Calculated properties

Task: estimate the HSE06 result for ScYTa2O8 [P2, #3].
Answer: lowest ω_opt(Γ) (< 0 if imaginary) 107.7 cm⁻¹

Task: estimate the HSE06 result for Ca2H2O2ClBr [P3m1, #156].
Answer: lowest ω_opt(Γ) (< 0 if imaginary) 53.43 cm⁻¹

Q: What does r2SCAN give for SnMg3SeTe3 [Pmm2]?
A: The lowest ω_opt(Γ) (< 0 if imaginary) is 17.23 cm⁻¹, the orientationally averaged electronic relative permittivity εr,∞ is 6.092 and the n∞ (orientational average) is 2.468.

Q: What does MACE-MPA-0 (machine-learned potential) give for VHf2MoC4 [Pmmm, #47]?
A: The lowest ω_opt(Γ) (< 0 if imaginary) is -65.31 cm⁻¹.

Q: What does PET-OMat-S+D3(BJ) (machine-learned potential) give for AlGaSe2 [Cm, #8] (same cell size and shape as AlGaTe2)?
A: The lowest ω_opt(Γ) (< 0 if imaginary) is 48.78 cm⁻¹.

Q: What does HISS give for LaCuOTe [P4/nmm, #129]?
A: The lowest ω_opt(Γ) (< 0 if imaginary) is 49.16 cm⁻¹.

Q: What does Stillinger-Weber (force field) give for CdHg3TeSSe2 [Amm2, #38]?
A: The lowest ω_opt(Γ) (< 0 if imaginary) is 48.32 cm⁻¹.

Q: What does Stillinger-Weber (force field) give for Hg4ZnS4Te [Imm2, #44]?
A: The lowest ω_opt(Γ) (< 0 if imaginary) is 29.56 cm⁻¹.